DFT results

When a Ga atom (neighbours O at 1.81, 1.83 and 1.89 Å; H at 1.65 Å; nearest metal Zn at 3.04 Å; 1.65 Å from the defect) at an O vacancy holding one H (charge +1; as H on metal; the missing O was bonded to 2 In and 1 Ga; nearest metals Ga at 1.9 Å, In at 2.0 Å, In at 2.4 Å, Ga at 3.3 Å and Zn at 3.4 Å) in amorphous InGaZnO4 (cooled at 3 K/ps) is calculated with r2SCAN ΔSCF (remark: not checked against measurements; a learned potential made the glass; without the cell's charged background, about 0.2 eV higher per unit of positive charge), the XPS chemical shift ΔE_b of the Ga 2p level relative to its mean in the defect-free film is 0.28 eV.